First-principles data

| Formula | Symmetry | Case | expt. | Theory | Remark | Result |
|---|---|---|---|---|---|---|
| MgSnSiO5 | Amm2, orthorhombic | +2.4% uniaxial strain along [001], other dimensions held | - | r²SCAN+SOC | - | computed energy gap 2.8 eV |
| aluminum chloride oxide | P2/c, monoclinic | on the lattice of FeOCl | - | DFT-LDA | - | computed energy gap 5.1 eV |
| ZrTaC2 | P4/mmm | - | - | r²SCAN | - | second-order elastic constant C13 120.4 GPa; second-order elastic constant C33 630.6 GPa; second-order elastic constant C44 194.1 GPa; Poisson's ratio νH in the Hill approximation 0.202; aggregate compressional wave velocity VP 7.408 km s⁻¹; polycrystalline shear wave velocity 4.526 km s⁻¹ |
| WVO4 | P21/c, monoclinic | - | - | GGA-PBE | - | volume 11 Å³/atom |
| Zr5Bi3Sb | P63/mcm, hexagonal | - | - | MACE-MPA-0 (machine-learned potential) | - | lowest zone-centre optic mode frequency (negative when imaginary) 50.79 cm-1 |
| HfWN | P31m, trigonal | - | - | SevenNet-0 (machine-learned potential) | - | volume 14 Å³/atom |
| Mg2Hg2Se3Te | P3m1 | - | - | PBE0 | - | computed min. direct gap 1.440 eV |
| Pt10Zn3Sn3 | Amm2, orthorhombic | +2.4% biaxial strain in the (100) plane, other dimensions held | - | rev-vdW-DF2 | doubtful: the average over energy may be far from the value at the Fermi level itself, and can even change the other way | density of states within about 0.4 eV of the Fermi energy 0.327 states/eV per atom |
| SnSi5 | Imm2 | at 0.5 GPa | - | GFN1-xTB (tight binding) | - | lowest zone-centre optic mode frequency (negative when imaginary) 72.13 cm-1 |
| nickel | I4/mmm, tetragonal | - | Ni (Fm-3m): saturation moment per atom 0.606 μB (extrapolated to 0 K) | GGA-PBEsol | - | total magnetic moment per atom 0.6 μ_B/atom |
| Co2PdNiGe4 | Pm, monoclinic | -1% uniaxial strain along [010] | - | GGA-PBEsol | - | volume 14 Å³/atom |
| Rb2PdC2 | P-3m1 | on the lattice of K2PdC2 | - | DFT-LDA | - | second-order elastic constant C33 314.8 GPa; second-order elastic constant C44 8.17 GPa; Poisson's ratio νH in the Hill approximation 0.360 |
| Cu2FeSnSe4 | I-42m | +1.5% biaxial strain in the (001) plane, other dimensions held | - | SevenNet-l3i5 (machine-learned potential) | - | total energy per atom referenced to zero strain 3.981 meV/atom; mean in-plane stress (negative in compression) 1.749 GPa |
| In3NPAs | P3m1, trigonal | - | - | GGA-PBEsol | - | enthalpy of formation 0.0 eV per atom |
| Sr2NiOsO6 | P4/mmm, tetragonal | - | - | PET-OMat-S (machine-learned potential) | - | volume 13 Å³/atom |
| ordered NaCl0.6Br0.4 | Immm, orthorhombic | on the lattice of Ag5Cl3Br2 | - | PBE+rVV10L+U | - | electron band mass 0.35 m₀ |
| Ga3AlN2Sb2 | Pmm2, orthorhombic | - | - | PET-OMAD-S (machine-learned potential) | - | VRH shear modulus G 26.25 GPa; polycrystalline Young's modulus (Hill) 70.59 GPa |
| dinickel germanide | Pnma, orthorhombic | -0.5% biaxial strain in the (100) plane | - | GGA-PBE | - | lattice constant a 5.192 angstrom; lattice constant b 3.817 angstrom; lattice parameter c 7.251 angstrom; density 8.783 g/cm^3; mean nearest-neighbour distance 2.387 angstrom; shortest Ni–X distance (X in the first shell) 2.368 angstrom |
| Sn2GeSi3N8 | Pm | -3% biaxial strain in the (001) plane, other dimensions held | - | PBE+D3 | - | computed min. direct gap 2.203 eV |
| NaMgVO4 | Cmcm | -1% uniaxial strain along [001] | - | GGA-PBEsol | - | lattice constant a 5.600 angstrom; lattice constant b 8.836 angstrom; lattice parameter c 6.686 angstrom; density 3.257 g/cm^3; mean nearest-neighbour distance 1.823 angstrom; shortest V–X distance (X in the first shell) 1.679 angstrom |
| Nb2CN | R-3m, rhombohedral | - | - | GGA-PBEsol | - | volume 11 Å³/atom |
| Pd2RuCoGe2 | P-6m2, hexagonal | - | - | SevenNet-l3i5 (machine-learned potential) | - | second-order elastic constant C44 19.85 GPa |
| BaB2ZrO6 | R-3 | +2% biaxial strain in the (0001) plane | - | optB88-vdW | - | electron band mass 1.05 m₀ |
| SiSSe | I212121, orthorhombic | on the lattice of GeSSe | - | GGA-PBEsol | - | computed min. direct gap 2.429 eV |